DFT results

crystal & case & theory & remark & result \\
\hline
pristine W(110) & tetrakis(ethylmethylamido)hafnium adsorbed on a full inhibitor layer of butanethiol (bound by BuSH → C4H9S* + ½ H2; 6.1 per nm²), less one molecule per cell,, A = 1.48 nm², P = 10 Pa & transition-state theory on rev-vdW-DF2//r2SCAN+rVV10 & not checked against measurements; the reference layer relaxed to a lower form; with estimated vibrations & log10 of the equilibrium fractional coverage by the intact molecule, ignoring reactions (250 °C) -11.5 \\
pristine Ru(0001) & tetrakis(tert-butoxo)hafnium adsorbed on a full inhibitor layer of (dimethylamino)trimethylsilane (bound by SiMe3(NMe2) → SiC5H14N* + ½ H2; 1.9 per nm²), A = 1.57 nm², P = 10 Pa & transition-state theory on r2SCAN+rVV10 & not checked against measurements; with estimated vibrations & log10 of the equilibrium fractional coverage by the intact molecule, ignoring reactions (250 °C) -10.2 \\
pristine Mo(110) & MoCl5 adsorbed on a full inhibitor layer of (dimethylamino)dimethyl(octyl)silane (bound by SiMe2(nOct)(NMe2) → SiC12H28N* + ½ H2; 2.6 per nm²), less one molecule per cell,, A = 1.54 nm², P = 10 Pa & transition-state theory on r2SCAN+rVV10 & not checked against measurements; the inhibitors move aside, over an unknown barrier; with estimated vibrations & log10 of the equilibrium fractional coverage by the intact molecule, ignoring reactions (400 °C) 0.0 \\
pristine TiN(100) & bis(ethylcyclopentadienyl)manganese adsorbed, A = 1.16 nm², P = 10 Pa & transition-state theory on r2SCAN+rVV10 & not checked against measurements; crowded by its periodic images; the adsorbed molecule has a nearly broken bond; the gas's spin state is unsure & log10 of the equilibrium fractional coverage by the intact molecule, ignoring reactions (250 °C) -0.1 \\
a-HfO$_{2}$ (6.7 OH/nm²) & bis(tert-butylimido)bis(dimethylamido)molybdenum adsorbed, A = 2.39 nm², P = 10 Pa & transition-state theory on ωB97M-V//r2SCAN+rVV10 & not checked against measurements; one patch of a glass that a learned potential made & log10 of the equilibrium fractional coverage by the intact molecule, ignoring reactions (250 °C) -2.7 \\
methylated amorphous SiO2 (a model of SiOCH), with 2.8 Si-CH3 and 1.4 OH per nm², carrying the product of O-H* + Mo(MeCp)(CO)2(NO) → O-Mo(CO)2(NO)* + MeCpH & H2 adsorbed, A = 1.45 nm², P = 10 Pa & transition-state theory on rev-vdW-DF2//r2SCAN+rVV10 & not checked against measurements; one patch of a glass that a learned potential made; the slab may have a lower form & log10 of the equilibrium fractional coverage by the intact molecule, ignoring reactions (250 °C) -10.0 \\
bare Cu(111) & RuO4 adsorbed on a full inhibitor layer of 1-octanethiol (bound by OctSH → C8H17S* + ½ H2; 6.1 per nm²), 1.48 nm² cell, gas at 10 Pa & transition-state theory on optB88-vdW//r2SCAN+rVV10 & not checked against measurements; with estimated vibrations & log10 of the equilibrium fractional coverage by the intact molecule, ignoring reactions (250 °C) -4.7 \\